Calculated properties

| Crystal | Symmetry | Theory | Result |
|---|---|---|---|
| RhFe2V | P4/mmm, No. 123 | DFT (r2SCAN) | mean Bader basin volume (V) 10.0 Å³; mean Bader basin volume (Fe) 12.0 Å³; mean Bader basin volume (Rh) 17.3 Å³ |
| Co2NbB | P2_1/c, No. 14 | DFT (r2SCAN) | mean Bader basin volume (Nb) 12.2 Å³; mean Bader basin volume (Co) 11.1 Å³; mean Bader basin volume (B) 8.6 Å³ |
| C4H4ILiO5 | P2_1/c, No. 14 | r2SCAN+rVV10 | mean Bader basin volume (Li) 3.1 Å³; mean Bader basin volume (H) 2.8 Å³; mean Bader basin volume (C) 8.0 Å³; mean Bader basin volume (O) 18.0 Å³; mean Bader basin volume (I) 43.8 Å³ |
| C7H12N4O3S | P2_1, No. 4 | r2SCAN+rVV10 | mean Bader basin volume (C) 9.7 Å³; mean Bader basin volume (H) 3.9 Å³; mean Bader basin volume (O) 17.8 Å³; mean Bader basin volume (N) 16.2 Å³; mean Bader basin volume (S) 5.6 Å³ |